Computed values

At the DFT-r2SCAN level, the Ta-Mn-Fe compound Ta2MnFe3 in R-3m, rhombohedral shows a resistivity × MFP, worst axis of 12.6 ×10⁻¹⁶ Ω m² and a transport spin polarization of -24 %. At the DFT-r2SCAN level, the Cr-Fe-Rh compound CrFe5Rh6 in Immm, orthorhombic shows a resistivity × MFP, worst axis of 22.6 ×10⁻¹⁶ Ω m² and a transport spin polarization of 78 %.